Simulation summary

When Au8Sb (No. 139) is calculated with rVV10 (remark: doubtful: it includes the strain energy of another functional's geometry), the enthalpy of formation is 0.1 eV atom⁻¹.

When yavapaiite-type BaHfP2O8 is calculated with mBEEF (remark: doubtful: it includes the strain energy of another functional's geometry), the enthalpy of formation is -3.2 eV atom⁻¹.

We ran r²SCAN+rVV10 on aluminium sulfide (No. 36) and found that its enthalpy of formation is -1.3 eV atom⁻¹. In experiments on Al2S3 (P61), the formation enthalpy is -724 kJ/mol, or -1.501 eV/atom (single crystal, 298 K).

We ran LDA on SrZn2Ge2 (No. 129) (remark: doubtful: it includes the strain energy of another functional's geometry) and found that its enthalpy of formation is -0.4 eV atom⁻¹.

When Ir3Rh5Co8 (P3m1) is calculated with r²SCAN, the enthalpy of formation is 0.0 eV atom⁻¹.

We ran MACE-MPA-0 (machine-learned potential) on Ca3Bi3As2PS3 (No. 8) and found that its enthalpy of formation is -0.9 eV atom⁻¹.

We ran GGA-PBEsol on Ca3Pd2Ag7 (No. 166) and found that its enthalpy of formation is -0.3 eV atom⁻¹.

We ran WC on MoCo3SiGe3 (No. 1) (remark: doubtful: it includes the strain energy of another functional's geometry) and found that its enthalpy of formation is -0.2 eV atom⁻¹.